CaCl$_2$EuH$_2$O$_2$ (space group P3m1, No. 156) by DFT (r2SCAN) → hole eff. mass (ab plane) 14 m_e
AgKLuTe$_3$ (space group P2$_1$/m, No. 11) by r²SCAN+rVV10 → centroid of the occupied Lu 4f PDOS (E$_F$ = 0) -4.53 eV, Te 5s orbital occupancy per atom 1.8, centroid of the occupied Te 5s PDOS (E$_F$ = 0) -10.36 eV, Te 5p orbital occupancy per atom 4.6, centroid of the occupied Te 5p PDOS (E$_F$ = 0) -1.71 eV
BrClLa (space group Cmcm, No. 63) by r²SCAN+rVV10 → first-neighbor distance r(La–Cl) 3.01 angstrom, first-neighbor distance r(La–Br) 3.13 angstrom
In$_4$PdSc$_5$ (space group P4/mmm, No. 123) by DFT (r2SCAN) → average interband ε₂ between 800 and 2500 nm 27
Au$_2$BiLa (space group Fm-3m, No. 225) by r²SCAN+rVV10 → modulus of rigidity 16.5 GPa, elastic modulus 46.5 GPa, Poisson's ratio σ 0.41, calculated density 12.6 g/cm3, B 86.6 GPa, A^U 3.2
Tl3AgU2Se6 (space group C2/m) by r²SCAN+rVV10 → formation enthalpy -0.97 eV/atom
FeHf$_2$Pd (space group P4/mmm, No. 123) by DFT (r2SCAN) → DOS(E$_F$) (with SOC) 0.56 per eV per atom
Li4BaN2 (space group I41/amd) by hybrid DFT (HSE06) → calculated energy band gap 1.59 eV